Calculated properties

compound & space group & theory & remark & formation energy per atom [eV atom⁻¹] \\
\hline
Hf$_{4}$Zr$_{2}$VSb$_{2}$ & Amm2, orthorhombic & WC & doubtful: it includes the strain energy of another functional's geometry & -0.3 \\